First-principles data

Formula, Space group, Case, Method, Shortest He-Pd interatomic distance [Å], Shortest He-Si interatomic distance [Å], off-centre distance of helium from the closest ideal silicon site (vacated) [Å]
dipalladium silicide, #189, "interstitial He atom (Heᵢ), most stable site, He next to 9 Pd and 2 Si, host Si displaced off the lattice sites", r²SCAN, 2.42, 2.52, 1.75